RuRh₃Al₄ [P4/mmm, No. 123] by r²SCAN → calculated energy band gap 0.00 eV
K₂BiSbO₄ [C2, No. 5] by r²SCAN → calculated energy band gap 2.09 eV
MgZn3Cd6S2Te8 [P1] by PBEsol → calculated energy band gap 0.66 eV
MnRh5Au2 [I4/mmm] by HSE06 (remark: not the ground state) → calculated energy band gap 0.00 eV
KLi₂LaBr₆ [R3, No. 146] by MGGAC → calculated energy band gap 4.68 eV
HgIn₄Sb₄Se [R3m, No. 160] by HSE06 → calculated energy band gap 0.18 eV
C₆H₆In₂F₂O₄ [P1̄, No. 2] by LDA → calculated energy band gap 3.17 eV
Pt₃Ni [P4/mmm, No. 123] by MS-B86bl → calculated energy band gap 0.00 eV
Cu₂CdSiSe₂Te₂ [Fmm2, No. 42], (100)-plane biaxial strain: -1.5% by rev-vdW-DF2 → calculated energy band gap 0.26 eV
C₄Cl₆ [C2/m, No. 12] by LDA (remark: doubtful: it relaxed to a cell whose proportions differ from the given one's by over 8%) → calculated energy band gap 3.33 eV
Mg2Sn5S5Se2 [R3m], -1.6% biaxial strain in the (10-10) plane by HSE06 → calculated energy band gap 0.00 eV
Ga₄AlAs₂Sb₃ [Imm2, No. 44] by HSE06 → calculated energy band gap 0.84 eV